DFT results

crystal, method, remark, result
amorphous As27Ge7Se56.1Te9.9, r2SCAN+D3, a learned potential made the glass, formation energy -0.039 eV/atom
"amorphous SiCaBON (25.9 at.% Si, 10.9 at.% Ca, 5 at.% B, 34.4 at.% O and 23.9 at.% N)", r2SCAN+rVV10, a learned potential made the glass, harmonic heat capacity (500 K) 0.944 J/(g K); harmonic heat capacity (600 K) 1.00 J/(g K)